* Bi2 Se5 Tl2 [P-3m1]: r2SCAN+rVV10 average volume per atom 28 Å^3/atom
* Mg10 N4 S3 Se1 [P1]: HSE12s+SOC average volume per atom 15 Å^3/atom